{"formula": "K2Hg5", "sg": "P4/mbm", "xc": "r2SCAN", "density ρ [g/cm3]": 7.33, "decomposition energy ΔEd (compound minus competing phases) [meV per atom]": 95, "energy of cohesion [eV per atom]": 0.76, "DOS at the Fermi level [per eV per atom]": 0.48}
{"formula": "Li2SnS3", "sg": "C2/c, monoclinic", "xc": "a fit to the RPA's screening (on r2SCAN's bands)", "screening wave vector [Å⁻¹]": 1.25}
{"formula": "Mn2Sn3", "sg": "C2/m, monoclinic", "xc": "r2SCAN", "theoretical band gap [eV]": 0.00}
{"formula": "Th7Pt3", "sg": "P63mc", "xc": "r2SCAN", "density ρ [g/cm3]": 12.96, "decomposition energy ΔEd (compound minus competing phases) [meV per atom]": -12, "energy of cohesion [eV per atom]": 6.66, "DOS at the Fermi level [per eV per atom]": 1.12}